Simulation summary

compound	space group	functional	result
FrK3F4	Cmmm, #65	DFT-PBEsol	softest optical mode frequency at q = 0 (negative if unstable) 53.65 1/cm; mean high-frequency relative permittivity 2.220; long-wavelength index of refraction (isotropic average) 1.490
RbKPtH2	R3m, #160	MACE-MPA-0+D3(BJ) (machine-learned potential)	single-crystal elastic constant C44 5.27 GPa; Poisson's ratio from the Hill-averaged bulk and shear moduli 0.379; polycrystalline longitudinal sound velocity 2.532 km s⁻¹; shear sound speed (polycrystalline) 1.119 km s⁻¹; Debye characteristic temperature from elastic data 128.2 K